First-principles data

r2SCAN meta-GGA predicts that Na on Mg's site next to interstitial H in MgO [Fm-3m] (charge 0, Cs symmetry, atom: the defect's Na, with 1 H and 6 O as neighbours) has a highest local vibrational mode (LVM) frequency with only this atom allowed to move of 409 cm-1, an Einstein-oscillator wavenumber ν̃_E for one atom vibrating along its second-stiffest axis in an otherwise rigid lattice of 335 cm-1 and a ν̃_E (softest axis, all other atoms fixed) of 331 cm-1. r2SCAN meta-GGA gives N incorporated on the O sublattice (N_O) in cubic Y2O3 (charge +2, C1 symmetry, atom: the defect's N, with 1 O and 3 Y as neighbours) a highest local vibrational mode (LVM) frequency with only this atom allowed to move of 771 cm-1, an Einstein-oscillator wavenumber ν̃_E for one atom vibrating along its second-stiffest axis in an otherwise rigid lattice of 415 cm-1 and a ν̃_E (softest axis, all other atoms fixed) of 239 cm-1. PBEsol at r²SCAN's lattice gives the vacancy-F pair (V_O–F_O) in HfSiO4 [I4_1/amd, #141] (charge +3, C1 symmetry, atom: the defect's F, with 2 Hf and 2 O as neighbours) a highest local vibrational mode (LVM) frequency with only this atom allowed to move of 438 cm-1. HSE06 at r²SCAN's lattice predicts that the Sc-Cl pair (Sc_Si–Cl_C) in 4H-SiC (4H polytype, charge -2, C1 symmetry, atom: the defect's Cl, with 3 Si and 1 Sc as neighbours) has a highest local vibrational mode (LVM) frequency with only this atom allowed to move of 364 cm-1. r2SCAN meta-GGA gives C on O's site next to a vacancy of O in HfZrO4 [Pc] (polar orthorhombic phase, Hf and Zr in alternate (001) planes, charge +2, at a 3-fold site of O, C1 symmetry, atom: the defect's C, with 1 O, 1 Zr and 2 Hf as neighbours) a highest local vibrational mode (LVM) frequency with only this atom allowed to move of 786 cm-1, an Einstein-oscillator wavenumber ν̃_E for one atom vibrating along its second-stiffest axis in an otherwise rigid lattice of 505 cm-1 and a ν̃_E (softest axis, all other atoms fixed) of 411 cm-1. r2SCAN meta-GGA predicts that the N-Ge pair (N_i–Ge_Al) in wurtzite AlN [P6_3mc, #186] (charge +1, Cs symmetry, atom: the defect's N, with 1 N and 3 Al as neighbours) has a highest local vibrational mode (LVM) frequency with only this atom allowed to move of 941 cm-1, an Einstein-oscillator wavenumber ν̃_E for one atom vibrating along its second-stiffest axis in an otherwise rigid lattice of 708 cm-1 and a ν̃_E (softest axis, all other atoms fixed) of 429 cm-1. r2SCAN meta-GGA predicts that the O-C pair (O_N–C_B) in c-BN (charge 0, C3v symmetry, atom: the defect's C, with 3 N as neighbours) has a highest local vibrational mode (LVM) frequency with only this atom allowed to move of 1021 cm-1, an Einstein-oscillator wavenumber ν̃_E for one atom vibrating along its second-stiffest axis in an otherwise rigid lattice of 1017 cm-1, a ν̃_E (softest axis, all other atoms fixed) of 508 cm-1 and an Einstein frequency along the stiffest axis (all other atoms fixed, 96-site supercell, single k-point) of 1036 cm-1. HSE06 at r²SCAN's lattice gives the P-Al pair (P_Si–Al_Si) in Si2N2O [Cmc2_1, #36] (charge 0, C1 symmetry, atom: the defect's P, with 1 O and 3 N as neighbours) a highest local vibrational mode (LVM) frequency with only this atom allowed to move of 758 cm-1. PBEsol at r²SCAN's lattice gives Si on Zr's site next to Ta on Zr's site in monoclinic ZrO2 [P21/c] (charge -1, C1 symmetry, atom: the defect's Si, with 3 O as neighbours) a highest local vibrational mode (LVM) frequency with only this atom allowed to move of 420 cm-1. r2SCAN meta-GGA predicts that Bi on Ge's site next to C on Ge's site in diamond-cubic Ge [Fd-3m] (at the measured lattice, charge 0, C3v symmetry, atom: the defect's C, with 3 Ge and 1 Bi as neighbours) (remark: the cell may be too small) has a highest local vibrational mode (LVM) frequency with only this atom allowed to move of 536 cm-1, an Einstein-oscillator wavenumber ν̃_E for one atom vibrating along its second-stiffest axis in an otherwise rigid lattice of 535 cm-1 and a ν̃_E (softest axis, all other atoms fixed) of 297 cm-1. r2SCAN meta-GGA predicts that the N-N pair (N_O–N_O) in cubic Sc2O3 (charge +3, C1 symmetry, atom: one of the defect's two N, with 1 N and 3 Sc as neighbours) has a highest local vibrational mode (LVM) frequency with only this atom allowed to move of 1345 cm-1, an Einstein-oscillator wavenumber ν̃_E for one atom vibrating along its second-stiffest axis in an otherwise rigid lattice of 386 cm-1 and a ν̃_E (softest axis, all other atoms fixed) of 137 cm-1. r2SCAN meta-GGA gives the H-C pair (H_i–C_As) in cubic BAs (charge -1, C3v symmetry, atom: the defect's C, with 3 B and 1 H as neighbours) (remark: further local modes may be missing) a highest local vibrational mode (LVM) frequency with only this atom allowed to move of 725 cm-1, an Einstein-oscillator wavenumber ν̃_E for one atom vibrating along its second-stiffest axis in an otherwise rigid lattice of 725 cm-1 and a ν̃_E (softest axis, all other atoms fixed) of 477 cm-1. r2SCAN meta-GGA gives the H-vacancy pair (H_i–V_Al) in θ-Al2O3 (charge -1, Cs symmetry, atom: the defect's H, with 1 O as neighbours) a highest local vibrational mode (LVM) frequency with only this atom allowed to move of 3529 cm-1, an Einstein-oscillator wavenumber ν̃_E for one atom vibrating along its second-stiffest axis in an otherwise rigid lattice of 888 cm-1 and a ν̃_E (softest axis, all other atoms fixed) of 669 cm-1. r2SCAN meta-GGA predicts that the H-vacancy pair (H_i–V_In) in CuAu-I ordered In0.5Ga0.5As (In and Ga in alternate (001) planes (the real alloy is mostly random), charge -2, Cs symmetry, atom: the defect's H, with 1 As as neighbours) has a highest local vibrational mode (LVM) frequency with only this atom allowed to move of 2140 cm-1, an Einstein-oscillator wavenumber ν̃_E for one atom vibrating along its second-stiffest axis in an otherwise rigid lattice of 573 cm-1 and a ν̃_E (softest axis, all other atoms fixed) of 492 cm-1. r2SCAN meta-GGA gives the vacancy-C pair (V_As–C_As) in B3 AlAs (charge +2, Cs symmetry, atom: the defect's C, with 4 Al as neighbours) (remark: the structure may be metastable in r2SCAN) a highest local vibrational mode (LVM) frequency with only this atom allowed to move of 638 cm-1, an Einstein-oscillator wavenumber ν̃_E for one atom vibrating along its second-stiffest axis in an otherwise rigid lattice of 573 cm-1 and a ν̃_E (softest axis, all other atoms fixed) of 526 cm-1. r2SCAN meta-GGA gives B on Ga's site next to Zn on Ga's site in zinc-blende GaAs [F-43m] (charge -1, Cs symmetry, atom: the defect's B, with 4 As as neighbours) a highest local vibrational mode (LVM) frequency with only this atom allowed to move of 495 cm-1, an Einstein-oscillator wavenumber ν̃_E for one atom vibrating along its second-stiffest axis in an otherwise rigid lattice of 471 cm-1 and a ν̃_E (softest axis, all other atoms fixed) of 463 cm-1.